Computed values

α-Ga<sub>2</sub>O<sub>3</sub>:Si (R-3c) with Si_Ga on 3.12% of Ga sites, 1.3×10²¹ cm⁻³, periodic neutral impurities, r2SCAN lattice of the undoped host, spin-orbit coupling neglected; LAK on r2SCAN geometries (remark: the same calculation in HSE06 missed its lab check); Fermi level position with respect to the valence band edge (E<sub>F</sub> − E<sub>v</sub>): 5.019 eV; electron effective mass from the plasma frequency: 0.443 m_e; bare plasma frequency ω<sub>p</sub>: 2.01 eV
Y_Sr-doped cubic SrTiO<sub>3</sub> (Pm-3m) at 6.25% Sr-site occupancy (1.0×10^21 cm^-3), periodic neutral impurities, r2SCAN lattice of the undoped host, spin-orbit coupling neglected; r²SCAN (remark: the same calculation in HSE06 missed its lab check; forms that distort the whole host were lower); Fermi level position with respect to the valence band edge (E<sub>F</sub> − E<sub>v</sub>): 2.536 eV; electron effective mass from the plasma frequency: 0.751 m_e; bare plasma frequency ω<sub>p</sub>: 1.39 eV
α-Ga<sub>2</sub>O<sub>3</sub> (R-3c) with 1.04 at.% of the O sublattice occupied by H (6.5×10^20 cm^-3), periodic neutral impurities, r2SCAN lattice of the undoped host, spin-orbit coupling neglected; TASK on r2SCAN geometries (remark: the same calculation in HSE06 missed its lab check; the Fermi level is uncertain); Fermi level position with respect to the valence band edge (E<sub>F</sub> − E<sub>v</sub>): 5.376 eV
3C-SiC (F-43m) with S on 1.56% of the Si sites (7.6×10²⁰ cm⁻³), periodic array of neutral dopants, at the undoped r2SCAN lattice, site symmetry -43m, no spin-orbit coupling; LAK on r2SCAN geometries (remark: the same calculation in HSE06 missed its lab check; another form is close in energy, and other methods may prefer it); Fermi level position with respect to the valence band edge (E<sub>F</sub> − E<sub>v</sub>): 2.582 eV; electron effective mass from the plasma frequency: 0.406 m_e; bare plasma frequency ω<sub>p</sub>: 2.27 eV
Se_N-doped cubic BN (F-43m) at 6.25% N-site occupancy (5.3×10^21 cm^-3), periodic neutral impurities, r2SCAN lattice of the undoped host, spin-orbit coupling neglected; HSE06 on r2SCAN geometries (remark: this method missed its lab check; the Fermi level is uncertain); Fermi level position with respect to the valence band edge (E<sub>F</sub> − E<sub>v</sub>): 5.958 eV
InGaZnO<sub>4</sub> in the R3m structure with 11.1% Ce occupancy of the In positions (dopant density 1.4×10²¹ cm⁻³), Ga/Zn layer-ordered crystal, periodic neutral dopants, pristine r2SCAN cell, no SOC; LAK on r2SCAN geometries (remark: the same calculation in HSE06 missed its lab check; dopant states pin the Fermi level, so the carrier count is an estimate); Fermi level position with respect to the valence band edge (E<sub>F</sub> − E<sub>v</sub>): 2.810 eV; optical band gap widening: 0.832 eV; electron effective mass from the plasma frequency: 0.356 m_e; bare plasma frequency ω<sub>p</sub>: 1.28 eV
GaAlAs<sub>2</sub>:Te (P-4m2, [Te] = 3.4×10²⁰ cm⁻³, 1.56% of As sites), chemically ordered alloy, periodic neutral impurities, r2SCAN lattice of the undoped host, spin-orbit coupling neglected; LAK on r2SCAN geometries (remark: the same calculation in HSE06 missed its lab check; the sampled k-points may miss some valleys); Fermi level position with respect to the valence band edge (E<sub>F</sub> − E<sub>v</sub>): 2.115 eV; optical band gap widening: 0.173 eV; electron effective mass from the plasma frequency: 0.311 m_e; bare plasma frequency ω<sub>p</sub>: 1.23 eV
α-Ga<sub>2</sub>O<sub>3</sub>:Ce (R-3c) with Ce_Ga on 6.25% of Ga sites, 2.6×10²¹ cm⁻³, periodic neutral impurities, r2SCAN lattice of the undoped host, spin-orbit coupling neglected; r²SCAN (remark: the same calculation in HSE06 missed its lab check; the band is ill-defined, so it's taken as rigid; dopant states pin the Fermi level, so the carrier count is an estimate); Fermi level position with respect to the valence band edge (E<sub>F</sub> − E<sub>v</sub>): 4.318 eV